Within HSE06, tetragonal Ti4MoCo3 (P4/mmm, #123) is found to have a density of states within about 0.2 eV of the Fermi level of 0.662 states/eV per atom.